At the r2SCAN+rVV10 level, SrZrSb2 [R-3m, no. 166] shows a wavelength at the reflectance minimum of 540 nm and a reflectance at the dip of 29 %.